Simulation summary

Task: estimate the r2SCAN+rVV10 result for ZrCl<sub>4</sub> on the fluorinated (111) surface of bixbyite In<sub>2</sub>O<sub>3</sub> carrying 3.4 bridging F atoms per nm² (coverage 0.56 per nm², intact) (remark: a bond of the surface opens).
Answer: net atoms-in-molecules (Bader) charge on the adsorbate 0.03 e and VL shift upon adsorption 0.60 eV

Q: What does DD-PBE0 give for interstitial O in a-InGaZnO<sub>4</sub> cooled at a rate of 270 K ps⁻¹ (at a site where it rests at charge 0 as a peroxide ion, with O bonded to Ga at 1.90 Å, Ga at 2.04 Å, and O bonded to In at 2.31 Å, Zn at 2.31 Å, In at 2.63 Å) (remark: a learned potential made the glass; not checked against measurements, and a related check on crystals missed; a single hole may be bound too weakly; one site in one model)?
A: The effective Hubbard correlation energy U of the defect is -1.28 eV.

Q: What does rev-vdW-DF2 give for interstitial Mo inside the layer in free-standing monolayer 2H-MoSe2 (remark: the same atoms are lower as another defect; not checked against measurements)?
A: The binding energy of the free neutral atom to the sheet (positive if bound) is 2.17 eV.

Q: What does PBEsol on r2SCAN geometries give for P replacing Ir at the peak of the γ-surface path for a 1/6[11-2] displacement on (111) in iridium (space group Fm-3m, no. 225) (remark: not checked against measurements; a lower structure may be missing)?
A: The ΔE<sub>seg</sub> (site adjacent to the fault plane, nearest position, negative = segregation favored) is -0.448 eV.

Q: What does PBEsol ΔSCF on r2SCAN+rVV10 geometries give for an N atom (in C4H12N2Sn; bonded to 2 C and Sn, and to W of the surface) of reacted Sn(NMe2)4 (split into C4H12N2Sn (on W) and 2 × C2H6N (on W)) on W(110) (clean surface) (coverage 0.88 per nm²) (remark: its lab check passed, but had no case like this; other products may be lower)?
A: The N 1s core-level binding energy relative to E<sub>F</sub> (calibrated against one experimental peak) is 398.68 eV.

Q: What does optB88-vdW//rev-vdW-DF2 give for the decomposition of surface-bound H<sub>2</sub>O to surface-bound OH and H on Mo(110) with 2.7 coadsorbed CH<sub>2</sub>CHCH<sub>2</sub> per nm² (1.12 nm² cell) (remark: the same calculation in rev-vdW-DF2 missed its lab check on clean surfaces' barriers; any barrier to entering the layer is left out)?
A: The transition-state energy referenced to the vapor-phase reactant is -0.20 eV.

Task: estimate the scalar-relativistic r2SCAN result for an isolated neutral Rb–Hg atom pair (lowest electronic state found).
Answer: E(next) − E(lowest) for the electron configurations found at R = 3 Å 0.50 eV, E(next) − E(lowest) for the electron configurations found at R = 3.25 Å 0.67 eV and E(next) − E(lowest) for the electron configurations found at R = 3.5 Å 0.82 eV

Task: estimate the PBEsol (partly with r2SCAN force constants) + T-matrix and Boltzmann transport result for the point defect Zn<sub>i</sub> in beta-trisilicon tetranitride (space group P6<sub>3</sub>/m, no. 176) (charge +2, no free-carrier scattering, 1e20 defects/cm³, averaged over directions) (remark: the same calculation in r2SCAN missed its lab check on dopants that give free carriers; the defect's scattering is probably a little low; this method makes the pure crystal's conductivity far too high; rough, as an atom is too loosely held to be harmonic).
Answer: κ<sub>L</sub> (300 K, boundary MFP 20 nm) 20.1 W m⁻¹ K⁻¹, κ<sub>L</sub> (300 K, boundary MFP 100 nm) 43.8 W m⁻¹ K⁻¹ and κ<sub>L</sub> (300 K, boundary MFP 1000 nm) 76.5 W m⁻¹ K⁻¹

Q: What does RPBE//rev-vdW-DF2 give for scission of SiH<sub>2</sub>F* into SiH<sub>2</sub>* and F* on the (011) face of IrSi terminated by Si (axes b < a < c) (remark: not checked against measurements)?
A: The Δ<sub>r</sub>E for separately adsorbed species is -0.29 eV.

Q: What does r2SCAN+rVV10 give for the etch step *HfCl + HCl(g) → *HfCl-Cl + H (on 1 O) (HCl splitting its H-Cl bond; once the site has reacted with 1 HCl) on adsorbate-free m-HfO<sub>2</sub>(001) (1.06 nm² cell) (remark: the surface is metastable, as it has a lower form)?
A: The q<sub>Bader</sub>(Hf, reacting atom) at the TS is 2.61 e, the q<sub>Bader</sub>(O, reacting atom) at the TS is -1.28 e, the q<sub>Bader</sub>(Cl, reacting atom) at the TS is -0.53 e and the q<sub>Bader</sub>(H, reacting atom) at the TS is 0.47 e.

Task: estimate the ωB97X-D3(BJ) result for gaseous HfEt⁻ (triplet, anion of: ethylhafnium) (remark: more diffuse functions might bind the anion more; the ion is at best metastable).
Answer: ZPVE 1.668 eV, lowest harmonic vibrational wavenumber 86 cm^-1 and highest harmonic frequency ω<sub>max</sub> 3082 cm^-1

Q: What does HSE give for a Ga<sub>Si</sub>-N<sub>O</sub> pair in alpha-quartz silicon dioxide (charge -1, spin 1/2, about C1 symmetry, nucleus: O with 1 Si at 1.57 Å and 1 Ga at 1.81 Å, 2.96 Å from the atom with the most spin)?
A: The isotropic hyperfine parameter a for ¹⁷O is -6.73 MHz, the uniaxial hyperfine constant b of the oxygen-17 nucleus (A∥ = a + 2b) is -2.28 MHz, the C<sub>Q</sub>(¹⁷O) is -4.59 MHz, the η<sub>Q</sub> is 0.45, the spin density integrated over the atom's Voronoi cell is 0.012 electrons and the s-orbital spin population in the atom's PAW sphere is 0.001 electrons.

Task: estimate the r2SCAN+rVV10 result for tetrakis(dimethylamido)molybdenum adsorbed on bare Ru(0001) (1.01 nm² cell) (remark: crowded by its periodic images).
Answer: adsorption-induced change in cell dipole moment, positive with the positive end outward 1.12 e Å, work function change upon adsorption -2.04 eV, zero-point energy correction to the adsorption energy 0.03 eV and ΔS<sub>ads</sub> (harmonic, 250 °C, 1 bar) -286 J/(mol K)

Task: estimate the B3LYP-D4/C-PCM result for the second intermediate in the aqueous cleavage of the Si-O bond of Si(OSiH3)2(OH)-OH (a cluster model of SiO2) by HF (3 further explicit waters, etchant at 1 mol/L, associative path; at this point: adduct).
Answer: Si-O bond distance (bond to the leaving group) 1.860 Å, new-bond length d(Si–F) 1.720 Å and angle between the newly bound group and the leaving group at the reaction center 180 deg

Task: estimate the ωB97X-D3(BJ) result for gaseous Ru(OAc)3 (name: tris(acetato)ruthenium).
Answer: charge on the Ru atom from Hirshfeld population analysis (HPA) 0.62 e, Hirshfeld charge on each acetato ligand -0.21 e, Hirshfeld spin on Ru 0.91 and Hirshfeld spin population on each acetato ligand 0.03

Task: estimate the HSE06+D3(BJ)//r2SCAN+rVV10 result for a 6-atom W cluster adsorbed on Si(111) whose top Si atoms each carry one CH<sub>3</sub> (lowest form found, unreacted with the surface) (remark: the same calculation in r2SCAN+rVV10 missed its lab check; rests on an intact structure that is metastable against reacting with the surface; the program warned about an electronic state).
Answer: cluster binding energy per atom vs. separated adatoms on the surface (positive = bound) 3.87 eV and energy required to break up into separate 4- and 2-atom clusters on the surface 7.92 eV